CsTmBeSe3 (space group P2_1/m) by r²SCAN+rVV10 shifted to the HSE06 gap → static refractive index n(0) 2.21, clamped-ion dielectric permittivity ε(∞) 4.90, n at 589 nm 2.32, Δn(λ → ∞) 0.098, birefringence (λ = 589 nm) 0.134, V_d 14
Ag5SbSe4 (space group Cmc2_1) by r²SCAN shifted to the HSE06 gap → static refractive index n(0) 3.13, clamped-ion dielectric permittivity ε(∞) 9.82, n at 589 nm 3.57, Δn(λ → ∞) 0.116, birefringence (λ = 589 nm) 0.139, direct absorption onset at α = 1 μm⁻¹ 1.13 eV
Co3(SeO3)3·H2O (space group P-1) by r²SCAN+U shifted to the HSE06 gap → static refractive index n(0) 1.84, clamped-ion dielectric permittivity ε(∞) 3.39, n at 589 nm 1.88, Δn(λ → ∞) 0.070, birefringence (λ = 589 nm) 0.075, V_d 34
C32H36Cl2N4O4Ru (space group P-1) by r²SCAN+rVV10 shifted to the HSE06 gap → static refractive index n(0) 1.90, clamped-ion dielectric permittivity ε(∞) 3.60, n at 589 nm 2.12, Δn(λ → ∞) 0.400, birefringence (λ = 589 nm) 0.727, direct absorption onset at α = 1 μm⁻¹ 2.26 eV
TlMnIO6 (space group P312) by r²SCAN shifted to the HSE06 gap → static refractive index n(0) 2.11, clamped-ion dielectric permittivity ε(∞) 4.46, n at 589 nm 2.22, Δn(λ → ∞) 0.094, birefringence (λ = 589 nm) 0.103, direct absorption onset at α = 1 μm⁻¹ 3.21 eV
CsLiTiSe3 (space group Cmcm) by r²SCAN+rVV10 shifted to the HSE06 gap → static refractive index n(0) 2.54, clamped-ion dielectric permittivity ε(∞) 6.45, n at 589 nm 3.40, Δn(λ → ∞) 0.275, birefringence (λ = 589 nm) 1.469, direct absorption onset at α = 1 μm⁻¹ 2.02 eV
CsNa2Cd2F7 (space group I4/mmm) by r²SCAN shifted to the HSE06 gap → static refractive index n(0) 1.49, clamped-ion dielectric permittivity ε(∞) 2.21, n at 589 nm 1.50, Δn(λ → ∞) 0.002, birefringence (λ = 589 nm) 0.002, V_d 72
LaPSe (space group Pnma) by r²SCAN+rVV10 shifted to the HSE06 gap → static refractive index n(0) 3.04, clamped-ion dielectric permittivity ε(∞) 9.26, n at 589 nm 3.49, Δn(λ → ∞) 0.158, birefringence (λ = 589 nm) 0.262, direct absorption onset at α = 1 μm⁻¹ 1.71 eV